Formula, Space group, Functional, Maximum thickness-shear electromechanical coupling coefficient k² [%], Largest effective e31 of a substrate-clamped film [C m⁻²], max. energy harvesting FoM [GPa]
defect chalcopyrite HgGa2Te4, I-4, r²SCAN+rVV10 and r²SCAN, 0.8, 0.17, 0.22
Y3CoO6, "Cmc2_1, #36", r²SCAN+U and HSE06, 3.9, 0.66, 3.5